Calculated properties

crystal & symmetry & system & functional & result \\
\hline
B1 MgS & - & under uniaxial strain of +3% in the [001] direction, other dimensions fixed & PBEsol & average nearest-neighbour interatomic distance 2.590 Å; minimum distance from S to its nearest neighbors 2.590 Å; longest center-to-vertex distance in the S coordination polyhedron 2.668 Å \\
InAlN$_2$ & R3m, No. 160 & +1% (0001) biaxial strain, out-of-plane dimension fixed & PBEsol & average nearest-neighbour interatomic distance 1.961 Å; minimum distance from Al to its nearest neighbors 1.870 Å; longest center-to-vertex distance in the Al coordination polyhedron 2.000 Å \\
NbIn & I4$_1$/amd, No. 141 & lattice fixed to that of NbAl & PBEsol & average nearest-neighbour interatomic distance 2.764 Å; ⟨d⟩ from the In site to its 12 NNs 2.864 Å \\
SiC & Cmmm, No. 65 & sheared by +4.5% between the [010] and [100] axes & r²SCAN+D3(BJ) & average nearest-neighbour interatomic distance 1.621 Å; minimum distance from C to its nearest neighbors 1.370 Å; longest center-to-vertex distance in the C coordination polyhedron 1.370 Å \\
Ba$_2$N & R$\bar{3}$m, No. 166 & +3% (0001) biaxial strain, out-of-plane dimension fixed & PBEsol & average nearest-neighbour interatomic distance 2.751 Å; minimum distance from Ba to its nearest neighbors 2.751 Å; longest center-to-vertex distance in the Ba coordination polyhedron 2.751 Å \\
RhIrAl$_2$ & P4/mmm, No. 123 & lattice fixed to that of RhNiAl$_2$ & PBEsol & average nearest-neighbour interatomic distance 2.524 Å; ⟨d⟩ from the Ir site to its 8 NNs 2.543 Å \\
TlBiSe$_2$ & R$\bar{3}$m, No. 166 & lattice fixed to that of TlBiS$_2$ & PBEsol & average nearest-neighbour interatomic distance 2.933 Å; ⟨d⟩ from the Se site to its 6 NNs 2.974 Å \\
AlGaN$_2$ & R$\bar{3}$m, No. 166 & lattice fixed to that of ScGaN$_2$ & PBEsol & average nearest-neighbour interatomic distance 2.162 Å; ⟨d⟩ from the Al site to its 6 NNs 2.147 Å \\